Simulation summary

Compound & System & Method & Remark & ⁷¹Ga NMR quadrupolar coupling parameter C_Q [MHz] \\
\hline
amorphous Ga-Zn oxide (Ga:Zn = 2:1) & Ga atom (bonded to 4 O at 1.84 to 1.89 Å) (the higher in coupling of 2 such), defect-free, quenched sample 4 & LAK on r2SCAN geometries & such values missed their lab check; a learned potential made the glass & 25.0 \\
amorphous GaZnO_x (Ga/Zn = 5/1) & Ga atom (bonded to 4 O and 1 H; to 5 O without the defect; 2.13 Å from the defect) at an O vacancy holding two H (charge 0; as two H on metals; the missing O was bonded to 3 Ga; nearest metals Ga at 1.8 Å, Ga at 2.1 Å, Ga at 2.2 Å, Ga at 3.1 Å and Zn at 3.4 Å) & HSE06 on r2SCAN geometries & such values missed their lab check; a learned potential made the glass & 31.6 \\